{"compound": "BaPd₂Ge (barium palladium germanide)", "space_group": "Pmmn, #59", "method": "r2SCAN+rVV10, from the Fermi surface", "average unscreened plasma frequency [eV]": 3.83}
{"compound": "BaBS3", "space_group": "P21/c", "method": "r2SCAN+rVV10", "G [GPa]": 8, "modulus of elasticity in tension [GPa]": 22}
{"compound": "YTiNbO6", "space_group": "P21/c", "method": "MPB, on r2SCAN with the gap of HSE06", "shortest wavelength with anomalous dispersion in a waveguide [nm]": 590}
{"compound": "YB6", "space_group": "Pm-3m", "system": "(110) surface", "method": "r²SCAN", "vacuum work function [eV]": 3.83, "experiment": "YB6 (Pm-3m): work function 2.2 eV"}
{"compound": "Pt-Cd-Zn compound Pt₂CdZn", "space_group": "P4/mmm, #123", "method": "r²SCAN", "E_form [eV atom⁻¹]": -0.53}
{"compound": "Sc-Rh-Al compound Sc₄RhAl₃", "space_group": "Im-3m, #229", "system": "spin-orbit: if heavy", "method": "r²SCAN", "r2SCAN logarithmically averaged phonon energy ħω_log, with the spin-orbit coupling correction if any [meV]": 15.6, "λ⟨ω²⟩ (r2SCAN, with any SOC correction) [meV²]": 67}
{"compound": "pyroxene-type BiGaO₃", "method": "HSE", "computed E_g (direct) [eV]": 3.15}
{"compound": "Sb₂TeS₂", "space_group": "R-3m, #166", "method": "phonons at Γ and the response to a field (r2SCAN+rVV10)", "effective PO phonon energy ħω_PO [meV]": 27}
{"compound": "Li₂SnSe₃ (lithium tin selenide)", "space_group": "Cc, #9", "method": "HSE", "aa component of the lattice thermal conductivity tensor at 300 K (phonon Boltzmann equation, DFT-HSE06) [W/m·K]": 2.92, "lattice thermal conductivity along the b axis at 300 K from the Boltzmann transport equation with HSE06 [W/m·K]": 2.63, "κ_L,c (300 K, BTE, HSE06) [W/m·K]": 4.06, "phonon MFP at 50% of cumulative κ_L at 300 K from the HSE06 Boltzmann transport equation [nm]": 62.8, "Tr(κ_L)/3 of the isotope-pure crystal at 300 K from the phonon Boltzmann equation with HSE06 [W/m·K]": 3.14, "proportion of heat-carrying phonon scattering due to 4-phonon interactions at 300 K (Peierls-Boltzmann equation, HSE06 hybrid functional) [%]": 14.3}
{"compound": "WGe₂ (tungsten germanide)", "space_group": "I4/mmm, #139", "system": "(101) surface plane", "method": "r²SCAN", "vacuum work function [eV]": 4.93}
{"compound": "PrVO₄ (praseodymium vanadium oxide)", "space_group": "I4₁/amd, #141", "method": "r2SCAN+rVV10", "E_form [eV atom⁻¹]": -3.27}
{"compound": "Bi₂In₂Te₅ (bismuth indium telluride)", "space_group": "P-3m1, #164", "method": "r2SCAN+rVV10", "volume per atom [Å3/atom]": 32.7}